Crystal	Method	Remark	SD over sites of the filled KS level of H, q = -1 [eV]
H_i defect in amorphous In-Sn-Zn oxide, cation ratio In:Sn:Zn = 3:1:2	HSE06 (relaxed in HSE06)	a learned potential made the glass; probably too shallow; leaves out levels buried in the valence band	0.15
H interstitial in amorphous In-Sc-O (In:Sc = 5:1)	DFT-HSE06	a learned potential made the glass; probably too shallow; leaves out levels buried in the valence band	0.22